DFT results

Compound, Symmetry, System, Functional, Remark, Result
lanthanum scandium rhodium silicide LaScRhSi₂, "I4̄m2, tetragonal", -, r2SCAN+rVV10, -, density of states within about 0.4 eV of the Fermi level 0.412 states/eV per atom
Sr2RuCuO6, R3, -, SevenNet-l3i5 (machine-learned potential), doubtful, volume 12.4 Å³ per atom
cadmium mercury sulfide CdHg₅S₆, "P1, triclinic", -, MS0, -, theoretical widest gap near the Fermi level 1.599 eV; theoretical gap between filled and empty levels 1.599 eV
calcium mercury iodide Ca₂HgI₄, "R3̄m, rhombohedral", "neutral vacancy on the Ca sublattice, supercell of 28 atoms", evGW0@r2SCAN, doubtful, theoretical widest gap near the Fermi level 3.205 eV
scandium indium fluoride ScInF₄, "P1̄, triclinic", "Ti atom occupying a Sc lattice site, on 1 of 6 sublattice sites", GAM, -, net spin moment of the cell 0.999 μB; largest spin moment on one atom 0.911 μB
Ge₂ZnO₂Cl₂, "P1̄, triclinic", -, rev-vdW-DF2, -, mean electron effective mass 0.59 electron masses
K₂AsOF₅, "I4mm, tetragonal", -, SevenNet-l3i5 (machine-learned potential), -, shear modulus (Hill average) 8.09 GPa; Young's modulus (Hill average) 20.69 GPa; elastic constant C11 26.18 GPa; elastic constant C12 10.57 GPa; elastic constant C13 10.61 GPa; elastic constant C33 24.56 GPa
LaIrZn intermetallic, -, "(112̄0)-oriented film, approximately 11 Å thick, with Co on the outermost Ir sites", PBEsol, -, density of states within about 0.2 eV of the Fermi level 0.679 states/eV per atom
NaYSSe, "R3m, rhombohedral", "(112̄0) face, d_slab = 4.0 Å", r2SCAN+D3(BJ)-ATM, -, ionization potential 5.76 eV
W₃MoSeTe₇, "P3m1, trigonal", -, DSH, -, theoretical widest gap near the Fermi level 0.973 eV; theoretical gap between filled and empty levels 0.973 eV
scandium cobalt tin germanide ScCo₄Sn₂Ge₄, "I4̄2m, tetragonal", "(100) face, d_slab = 9.7 Å", r2SCAN, -, work function 4.60 eV
Bi2Si2O7, C2/m, -, BEEF-vdW, -, volume 14.5 Å³ per atom